First-principles data

r²SCAN+rVV10 predicts that Fddd SrN6(001) on Cmcm SnSe(010) has a work of separation of 0.19 J/m^2, a shortest interatomic distance across the interface of 3.30 Å and an interfacial dipole shift of -0.17 eV.